Crystal  Case  Method  Remark  Transition-state Bader charge of the reacting In atom [e]  Transition-state Bader charge of the reacting P atom [e]
bare InP(110) surface  etch step *InF + F2(g) → *InF-F + F (on 1 P) (F2 splitting its F-F bond; once the site has reacted with 1 F2), A = 1.47 nm² per surface cell  r2SCAN+rVV10  the saddle covers only a later part of the step  1.29  0.25